First-principles data

When a missing silicon atom adjacent to hydrogen in an interstitial position in zinc-blende SiGe (chemically ordered alloy, total spin moment of 2 μ_B in the -1 charge state and 1 μ_B in the -2 charge state) is calculated with HSE06 hybrid DFT (remark: the spin is unsure; such values missed their lab check), the emission linewidth at 0 K for hole capture by the -2 charge state is 0.11 eV.
When α-phase Ga2O3 (space group R-3c) with 3.12% of the Ga atoms replaced by Zr (1.3×10²¹ cm⁻³) (periodic dopants in the neutral charge state, lattice vectors of the r2SCAN-relaxed undoped host, spin-orbit effects omitted) is calculated with TASK on r²SCAN geometries (remark: the same calculation in HSE06 missed its lab check), the m*e,opt of the undoped host in the RBA at matched carrier density is 0.447 m_0 and the unscreened plasma energy Ep for an equal density of conduction electrons in the frozen band structure of the undoped crystal is 2.00 eV.
We ran HISS on a C dangling bond bonded to three Si atoms near the interface between nitrided SiO2 and the polar faces of 4H-SiC (0.9 Å into the 4H-SiC from interface 2, the C face, (000-1), of 4H-SiC against nitrided SiO2, total charge 0, reaction: C-H + H′2 → C-H′ + HH′) (remark: one path at one site in one model; the same calculation in HSE06 missed its lab check) and found that its activation energy of the forward reaction is 2.75 eV, its activation energy of the reverse reaction is 2.75 eV and its reaction energy (negative = exothermic) is 0.00 eV.
When a Cl atom (bonded to Hf, and to Zr of the surface; accepting an H bond from O; one of 2 alike) of intact adsorbed HfCp2Cl2 on hydroxylated m-ZrO2(-111) at a bridging OH coverage of 4.5 nm⁻² (adsorbate coverage of 0.75 per nm²) is calculated with r²SCAN ΔSCF on r²SCAN+rVV10 geometries (remark: not checked against measurements; partly dissociated, with a bond stretched by over 18%; at best metastable, as a reacted form is lower; a bond of the surface opens), the core-level Cl 2p3/2 binding-energy shift (relative to Cl bonded to Hf in gaseous HfCp2Cl2) is -0.74 eV, the initial-state part of the Cl 2p3/2 shift (relative to Cl bonded to Hf in gaseous HfCp2Cl2) is 0.47 eV and the final-state (screening) part of the Cl 2p3/2 shift (relative to Cl bonded to Hf in gaseous HfCp2Cl2) is -1.21 eV.
We ran r²SCAN+rVV10 on a shorted BaTiO3-based FeCAP (P4mm phase, (001) orientation) with Cr(001) electrodes (16 cation planes thick, ending in TiO2 below and BaO above, bcc Cr strained to fit the film, abrupt single-domain model, polarized away from the top interface, reached by spontaneous reversal from the opposite polarity, planes counted from the interface that the polarization points away from) (remark: not checked against measurements) and found that its plane-resolved DOS at E = EF in cation plane no. 13 is 0.0024 per eV per cation, its plane-resolved DOS at E = EF in cation plane no. 14 is 0.17 per eV per cation, its plane-resolved DOS at E = EF in cation plane no. 15 is 0.011 per eV per cation and its plane-resolved DOS at E = EF in cation plane no. 16 is 0.40 per eV per cation.
When a lanthanum substitutional on zirconium adjacent to a titanium substitutional on hafnium in HfZrO4 (HZO) (Pc) (polar orthorhombic phase, Hf and Zr in alternate (001) planes, charge -2, spin 1/2, about C1 symmetry, nucleus: O with 1 Ti at 1.92 Å, 1 Hf at 2.03 Å and 1 La at 2.40 Å, 1.92 Å from the atom with the most spin) is calculated with r²SCAN on HSE06 geometries, the ¹⁷O quadrupolar coupling constant CQ is 1.13 MHz and the spin-up minus spin-down electron count in the atom's Voronoi cell is -0.003 electrons.
When the removal of one surface atom as AlF3(g) on rearranged form of fluorinated α-Al2O3(1-102), with terminal F and bridging F, after replacing 0.8 O per nm² by 2 F each (in-plane supercell area: 1.22 nm2) is calculated with RPBE//r²SCAN+rVV10 (remark: not checked against measurements; a rebuilt layer, which a real surface needn't reach; an upper bound), the E_removal (easiest site found, any ligands from the surface) is 2.16 eV.
When zinc interstitial migration in TaB2 (tantalum diboride) (P6/mmm) is calculated with optB86b-vdW on r²SCAN geometries (remark: not checked against measurements), the 3D migration barrier is 3.80 eV, the highest saddle-point energy along the Zn diffusion path relative to bulk Zn is 11.15 eV, the relative energy of the true interstitial configuration, referenced to the most stable configuration with the atom on a host site is 3.54 eV and the diffusion barrier between interstitial sites, excluding paths that rest on a host atom's site is 0.26 eV.
We ran r²SCAN with semicore states on a Ga atom (bonded to 4 O at 1.82 to 1.92 Å) (the 3rd highest in coupling of 3 such) in amorphous Ga-Zn mixed oxide with a molar Ga-to-Zn ratio of 5:1 (defect-free, melt-quenched sample 6) (remark: such values missed their lab check; a learned potential made the glass) and found that its ⁷¹Ga NMR quadrupolar coupling parameter C_Q is -24.3 MHz.
When an O vacancy near the interface of amorphous SiO2 on monolayer MoS2 (site with bonds to 2 Si in the amorphous SiO2 layer, 6.5 Å from interface 2, EF at the top of the monolayer MoS2 valence band, with respect to O2 molecules) is calculated with HISS (remark: one site in one model; includes a wider rearrangement of the stack; not checked against measurements), the ΔHf (q = +2) is 6.74 eV.
We ran optB88-vdW//rev-vdW-DF2 on the reaction Rh(EtCp)(chd)(g) + 2 chd(g) → Rh(s) + 3 C6H6(g) + 7/2 C2H2(g) + 4 H2(g) (chd: 1,3-cyclohexadiene) (remark: this method missed its lab check, putting depositions too far uphill) and found that its E_elec(products) − E_elec(reactants) is 7.61 eV, its reaction free energy at 200 °C with each gas at 1 bar is 1.36 eV, its reaction free energy at 300 °C with each gas at 1 bar is 0.30 eV and its reaction free energy at 400 °C with each gas at 1 bar is -0.78 eV.
We ran HSE06 on r²SCAN geometries on an H atom (neighbours Zn at 1.75 Å (which has 4 O); nearest O at 2.53 and 2.64 Å; H at 0.922 Å) at an O vacancy holding two H (charge +1; as H2; the missing O was bonded to 2 Ga and 2 Zn; nearest metals Ga at 2.2 Å, Ga at 2.3 Å, Zn at 2.3 Å, Zn at 2.4 Å and Zn at 3.4 Å) in amorphous Ga-Zn oxide (Ga:Zn = 2:1) (remark: a learned potential made the glass; this form is never the stable one in HSE06) and found that its spin-up minus spin-down s-electron count in the atomic PAW sphere is 0.046 electrons.
When an O atom (bonded to 1 Ga and 3 Zn at 1.88 to 2.14 Å) in amorphous In-Ga-Zn oxide (In:Ga:Zn = 1:1:2) (defect-free, quenched sample 7) is calculated with r²SCAN with semicore states (remark: such values missed their lab check; a learned potential made the glass), the ¹⁷O quadrupole coupling C_Q (eQV_zz/h) is -3.17 MHz.
When Ta grain-boundary diffusion in the (10-12)[1-210] symmetric tilt GB of HCP Ru is calculated with DFT (PBEsol) (remark: the same calculation in r2SCAN missed its lab check), the migration barrier of the Ta_Ru–V_Ru complex in the [1-210] direction is 2.57 eV and the migration barrier of the Ta_Ru–V_Ru complex in the [10-1-1] direction is 3.13 eV.
When gaseous RuCl2(CO)2 (name: dicarbonyldichlororuthenium) is calculated with G0W0@ωB97X-D3(BJ)//ωB97X-D3(BJ) (remark: not checked against measurements), the binding energy of occupied level 1, counted from the highest, with levels of like energy grouped is 9.7 eV, the binding energy of occupied level 2, counted from the highest, with levels of like energy grouped is 11.5 eV, the binding energy of occupied level 3, counted from the highest, with levels of like energy grouped is 11.6 eV, the binding energy of occupied level 4, counted from the highest, with levels of like energy grouped is 12.1 eV, the binding energy of occupied level 5, counted from the highest, with levels of like energy grouped is 12.7 eV and the binding energy of occupied level 6, counted from the highest, with levels of like energy grouped is 13.1 eV.
We ran PBE0-D3(BJ) on r²SCAN+rVV10 geometries on the reaction Ge-Ge + NH3 → Ge-NH2 + H-Ge of one molecule with one Ge-Ge bond in amorphous phase of GeSe (at one 2.5 Å bond picked for a low transition state and for a low product, with the attacked Ge bonded to 3 Se and 1 Ge, and the leaving Ge to 4 Ge at angles of 82°, 107° and 112° to the bond) (remark: barely checked against measurements; a learned potential made the glass; probably about 0.2 eV too low, to judge by coupled cluster on molecules) and found that its transition-state energy relative to the gas-phase molecule and pristine glass is 1.05 eV and its activation energy Ea from the lowest-energy pre-reaction state at the bond is 1.13 eV.
When an O atom (bonded to 3 In at 2.01 to 2.16 Å) in a-In–Ga–Zn–O with cation ratio In:Ga:Zn = 3:2:1 (defect-free, melt-quenched sample 8) is calculated with r²SCAN with semicore states (remark: such values missed their lab check; a learned potential made the glass), the ¹⁷O quadrupole coupling C_Q (eQV_zz/h) is 4.35 MHz.
When the reaction Ir(C5H5)(cod) + CH3OH → Ir(CH3O)(cod) + C5H6 in the gas phase (cod: 1,5-cyclooctadiene) is calculated with PW6B95-D3(BJ)//ωB97X-D3(BJ) (remark: the same calculation in ωB97M-V missed its lab check on activation energies; the saddle lies below the separated products), the enthalpic barrier at 298 K from infinitely separated reactants along the singlet reaction path is 112.7 kJ mol⁻¹.
We ran r²SCAN ΔSCF on r²SCAN+rVV10 geometries on a Hf atom (in C2H7Cl2HfN2; bonded to 2 N and 2 Cl, and to 2 O of the surface) of the adsorbed product of the step O-HfCl3* + Me2NNH2 → O-HfCl2(NHNMe2)* + HCl (earlier: HfCl4 binds at O-H and loses Cl as HCl) on α-cristobalite SiO2(101) slab with single (Q3) silanols at a coverage of 4.9 nm⁻² (adsorbate coverage of 0.61 per nm²) (remark: its lab check passed, but had no case like this; its calibration, in a metal, may not carry over; the product may have lower forms; less sure for a transition metal in a compound) and found that its EB(Hf 4f7/2) (adsorbate-free surface E_vac = 0, calibrated to one experimental line) is 22.34 eV.
When an O atom (neighbours In at 2.07 Å (which has 5 O), In at 2.19 Å (5 O), In at 2.19 Å (6 O)) in a-In–Ga–Zn–O with cation ratio In:Ga:Zn = 10:1:1 (defect-free, melt-quenched sample 5, broadened by 1 eV, energy scale aligned to the experimental peak of ZnO) is calculated with LAK with a full core hole on r²SCAN geometries (remark: such values missed their lab check; a learned potential made the glass), the O K-edge XANES onset energy at σ = 0.25 Mb is 531.10 eV, the absorption-weighted mean photon energy ⟨E⟩ at the O K edge from 528 to 548 eV is 538.03 eV, the X-ray absorption peak energy Ep (O K edge, 1st of 4 peaks) is 532.5 eV, the position of the 2nd of 4 oxygen K-edge absorption peaks is 535.9 eV, the energy of the 3rd of 4 absorption maxima at the oxygen K edge is 538.6 eV and the E_peak (O K-edge XAS, peak 4 of 4) is 546.2 eV.
We ran PBEsol on r²SCAN geometries on the recoil ejection of Br from the surface of (100) germanium substrate, originally bare with buckled dimers in a p(2×2) pattern, that has taken up 4.7 × 10¹⁴ HBr/cm² (topmost Br, bonded to 1 surface Ge atom, initial velocity along the outward normal, 1.28 nm² supercell, T = 0 K) (remark: the same calculation in r2SCAN missed its lab check on differences between elements' cohesive energies) and found that its neutral Br removal energy at frozen geometry is 3.51 eV.
When the reaction WO2Cl2(g) + 3/2 HCHO(g) → W(s) + 3/2 CO2(g) + 2 HCl(g) + 1/2 H2O(g) is calculated with CCSD(T) with measured sublimation enthalpies, the reaction enthalpy ΔH at T = 298 K is -0.14 eV.
When the wet-chemical step in which aqueous OH⁻ breaks the Si-Br bond on post-halogen-etch silicon (modeled as the cluster Si(SiH3)3-Br) (no added explicit waters, c(etchant) = 1 mol dm⁻³, adduct-free direct pathway) is calculated with B3LYP-D4/C-PCM (remark: this method missed its lab check; rough, as its top isn't a saddle; with so few waters the barrier may be far off), the ΔG at 25 °C from the lower to the upper of the two points defining the ωB97M-V barrier is 20.5 kJ mol⁻¹.
We ran HSE06 hybrid DFT on a germanium substitutional on yttrium adjacent to a germanium substitutional on yttrium in C-type yttrium oxide (charge +1, spin 1/2, on the Y site with 6 O at a mean 2.28 Å and the Y site with 6 O at a mean 2.28 Å, about C1 symmetry, nucleus: Ge with 3 O at 1.82 to 1.89 Å, part of the defect and with the most spin) (remark: this charge is never the stable one; the isotropic part lacks core polarization) and found that its ⁷³Ge principal hyperfine coupling constant of smallest magnitude is -779 MHz, its intermediate-magnitude principal value of the ⁷³Ge hyperfine tensor is -780 MHz and its principal ⁷³Ge HFCC of greatest magnitude is -830 MHz.
When a Ga atom (neighbours O at 1.85, 1.92 and 1.92 Å; H at 1.53 Å; nearest metal Ga at 2.94 Å; 1.53 Å from the defect) at interstitial H (charge -1; as H on metal; nearest metals Ga at 1.5 Å, Zn at 2.3 Å, Ga at 3.1 Å, Ga at 3.2 Å and Ga at 3.2 Å) in a-In–Ga–Zn–O with cation ratio In:Ga:Zn = 1:2:1 is calculated with HSE06 ΔSCF on r²SCAN geometries (remark: not checked against measurements; a learned potential made the glass; usually not the lowest form at this charge; without the cell's charged background, about 0.2 eV higher per unit of positive charge), the gallium 2p core-level binding energy minus its mean value in the film without defects is 0.25 eV.
We ran B3LYP-D4/C-PCM on the rupture of the Si–N linkage upon H2PO4⁻ attack on Si(NH2)2F–N(SiH3)2 (a molecular model of silicon nitride) in aqueous media (1 M etchant, 3 more waters treated explicitly, associative channel) (remark: this method missed its lab check; probably overstates the barrier, as another protonated group would leave first; ωB97M-V's Si-N barriers are far below those from measured etch rates) and found that its ΔG at 25 °C from the lower to the upper of the two points defining the ωB97M-V barrier is 42.2 kJ mol⁻¹.
When one Pt atom adsorbed on the Ta(110) slab with an applied equibiaxial tensile strain of 1.5% is calculated with r²SCAN+rVV10 (remark: this method missed its lab check on metal adatoms), the atomic adsorption energy with respect to the isolated atom (negative means binding) is -7.594 eV.
When HfCp(NMe2)3 adsorbed on bare β-Si3N4(0001) (coverage 0.67 per nm², reacted: split into HfC11H22N3 (on N and Si) and H (on N), 1 C-H bond opened) is calculated with HSE06-D3//r²SCAN+rVV10 (remark: not checked against measurements; the surface is metastable, as it has a lower form; other products may be lower), the reaction energy for chemisorption from the gas, with reaction at the surface (negative = exothermic) is -6.70 eV.
When iridium interstitial in amorphous W50Si20N30 (geometry-optimized from the largest cavities, site average) is calculated with RPBE on r²SCAN geometries (remark: not checked against measurements; a learned potential made the glass), the solution energy referenced to bulk Ir is 0.43 eV.
When rhodium interstitial migration in Hf (hafnium) (P63/mmc) is calculated with RPBE on r²SCAN geometries (remark: the same calculation in r2SCAN missed its lab check), the highest transition-state energy, with the substitutional dopant as the zero of energy is 1.80 eV.
We ran rev-vdW-DF2//r²SCAN+rVV10 on the removal of one surface atom as TiBr4(g) on initially bare (110) surface of rutile TiO2 after exchanging 5.2 oxygen atoms per square nanometer for 2 bromine atoms apiece (in-plane supercell area: 1.15 nm2) (remark: not checked against measurements; a rebuilt layer, which a real surface needn't reach; an upper bound; sensitive to the slab's thickness) and found that its E_removal (easiest site found, any ligands from the surface) is 1.85 eV.
We ran r²SCAN+rVV10 on the reaction Hf* + 4 F* + 3 SiI4(g) → HfFI3(g) + 3 SiFI3(g) at the added Hf atom (originally bonded to 6 F) on HfF4(100) with one added HfF4 unit (1.52 nm² cell) (remark: this method missed its lab check on which materials etch) and found that its overall reaction energy per atom removed is 1.38 eV.